amorphous InGaZnO4 of low density (5.53 g/cm³), Ga atom (bonded to 4 O at 1.80 to 1.93 Å), defect-free, quenched sample 7 / r2SCAN with semicore states (remark: such values missed their lab check; a learned potential made the glass) / gallium-71 quadrupolar coupling C_Q 18.2 MHz